the reaction CH3OH* → CH3* + OH* on Mo(110) precovered with 4.5 N(CH3)2 per nm², 1.12 nm² cell
functional: harmonic transition-state theory on RPBE//rev-vdW-DF2
remark: the layer rearranges into a higher form than its reference, and a lower one may exist; only an estimate, as no saddle converged
log₁₀(k_−1/s⁻¹), reverse step, per site with θ = 1 for each reacting adsorbate, T = 300 °C: -3.6
base-10 logarithm of the reaction probability per incident gas molecule at 300 °C, if not blocked by the layer: -16.1

reaction Ir(EtCp)(cod)* → Ir(cyclo[CCH2CH2CHCHCH2CH2CH])(EtCp)* + H* on Ir(100), cod: 1,5-cyclooctadiene
functional: harmonic transition-state theory on rev-vdW-DF2
remark: this method missed its lab check on barriers; an adsorbate's ring lies on the surface, and has nearly left its metal
log₁₀(k_−1/s⁻¹), reverse step, per site with θ = 1 for each reacting adsorbate, T = 300 °C: -22.3

reaction of adsorbed TiBr₄ with adsorbed SiI₃ to adsorbed TiBr₃ and adsorbed SiBrI₃ on Si-terminated C49-TiSi₂(021) (axes a < c < b)
functional: harmonic transition-state theory on rev-vdW-DF2
remark: this method missed its lab check on barriers; the surface itself rearranges; close to its periodic image, so may depend on the cell's size; only an estimate, as no saddle converged; further bonds break past the saddle
log₁₀(k_−1/s⁻¹), reverse step, per site with θ = 1 for each reacting adsorbate, T = 300 °C: 9.2

H loss from adsorbed Si₃H₈ to give SiH₃SiH₂SiH₂* and H* on the Ni/Si termination of NiSi(111) after preadsorption of 2.6 PF₃/nm², slab cell with a surface area of 1.16 nm²
functional: harmonic transition-state theory on r2SCAN+rVV10//rev-vdW-DF2
remark: the same calculation in rev-vdW-DF2 missed its lab check on clean surfaces' barriers
log₁₀(k_−1/s⁻¹), reverse step, per site with θ = 1 for each reacting adsorbate, T = 300 °C: -0.6

reaction Rh(Cp)* → Rh(cyclo[CCHCHCHCH])* + H* on Rh(111)
functional: harmonic transition-state theory on optB88-vdW//rev-vdW-DF2
remark: the same calculation in rev-vdW-DF2 missed its lab check on barriers; an adsorbate's ring lies on the surface, and has nearly left its metal
log₁₀(k_−1/s⁻¹), reverse step, per site with θ = 1 for each reacting adsorbate, T = 300 °C: 3.9

Si₃H₈* + Br* → SiH₃SiH₂SiH₂* + HBr* step on the (110) facet of tetragonal-phase MoSi₂ with Mo/Si termination
functional: harmonic transition-state theory on r2SCAN+rVV10//rev-vdW-DF2
remark: the same calculation in rev-vdW-DF2 missed its lab check on barriers; a bond is so stretched that an adsorbate may be little more than its pieces
log₁₀(k_−1/s⁻¹), reverse step, per site with θ = 1 for each reacting adsorbate, T = 300 °C: 11.0

reaction SiCl3N(C(CH3)(NCH3))(CH3)* → Me-amd* + SiCl3* on Sc/Si-terminated ScSi(010) (axes c < a < b), Me-amd: N,N'-dimethylacetamidinate
functional: harmonic transition-state theory on RPBE//rev-vdW-DF2
remark: only an estimate, as no saddle converged; a reactant or product has no intact minimum
log₁₀(k_−1/s⁻¹), reverse step, per site with θ = 1 for each reacting adsorbate, T = 300 °C: -9.4

HCOOH(ads) → HCOO(ads) + H(ads) on Ru(101̄5) at a C₂H₅ precoverage of 5.9 nm⁻², slab cell with a surface area of 1.35 nm²
functional: harmonic transition-state theory on optB88-vdW//rev-vdW-DF2
remark: the same calculation in rev-vdW-DF2 missed its lab check on clean surfaces' barriers; the layer rearranges into a lower form than its reference; the layer rearranges into a higher form than its reference, and a lower one may exist; the layer has a lower arrangement that the search missed; the search may have missed a lower arrangement of the layer
log₁₀(k_−1/s⁻¹), reverse step, per site with θ = 1 for each reacting adsorbate, T = 300 °C: 2.9

the reaction RuCl2* → RuCl* + Cl* on Ru/Si-terminated CsCl-type RuSi(110) precovered with 14.4 Si per nm², 0.97 nm² cell
functional: harmonic transition-state theory on optB88-vdW//rev-vdW-DF2
remark: the same calculation in rev-vdW-DF2 missed its lab check on clean surfaces' barriers; an adsorbed state may be short-lived; the surface itself rearranges; the saddle has no imaginary mode on a rigid slab; a lower path, on which other bonds change too, may exist
log₁₀(k_−1/s⁻¹), reverse step, per site with θ = 1 for each reacting adsorbate, T = 300 °C: 4.2

reaction cyclo[C(CCH2)CCHCHCH]* → cyclo[CCCHCHCH]* + CH2C* on Co/Si-terminated CoSi2(110)
functional: harmonic transition-state theory on rev-vdW-DF2
remark: this method missed its lab check on barriers; the surface itself rearranges; the barrier may be too low, as DFT didn't follow the whole path
log₁₀(k_−1/s⁻¹), reverse step, per site with θ = 1 for each reacting adsorbate, T = 300 °C: 2.8

dissociation of adsorbed SiH₂Cl₂ into SiH₂Cl* and Cl* on Si-terminated Mo₃Si(110) bearing 3.0 CO per nm², slab cell with a surface area of 1.35 nm²
functional: harmonic transition-state theory on r2SCAN+rVV10//rev-vdW-DF2
remark: the same calculation in rev-vdW-DF2 missed its lab check on clean surfaces' barriers
log₁₀(k_−1/s⁻¹), reverse step, per site with θ = 1 for each reacting adsorbate, T = 300 °C: 10.0
base-10 logarithm of the reaction probability per incident gas molecule at 300 °C, if not blocked by the layer: 0.0

reaction Hf(cyclo[C(CH2)CHCHCHCH])(CH3O)(MeCp)(CH3)* → Hf(CH3O)(MeCp)(CH3)* + cyclo[C(CH2)CHCHCHCH]* on Si-terminated HfSi(210) (axes b < c < a)
functional: harmonic transition-state theory on r2SCAN+rVV10//rev-vdW-DF2
remark: the same calculation in rev-vdW-DF2 missed its lab check on barriers
log₁₀(k_−1/s⁻¹), reverse step, per site with θ = 1 for each reacting adsorbate, T = 300 °C: -0.9

surface reaction SiH₄* → SiH₃* + H* over IrSi(011), Si-terminated, axes b < a < c, with a preadsorbed F density of 5.7 per nm², slab cell with a surface area of 1.57 nm²
functional: harmonic transition-state theory on rev-vdW-DF2
remark: this method missed its lab check on clean surfaces' barriers; the surface itself rearranges; an adsorbed state may be short-lived; the layer rearranges into a lower form than its reference; the layer has a lower arrangement that the search missed; the saddle has no imaginary mode on a rigid slab; may be too fast, as any rise to the separated fragments isn't counted
log₁₀(k_−1/s⁻¹), reverse step, per site with θ = 1 for each reacting adsorbate, T = 300 °C: 4.0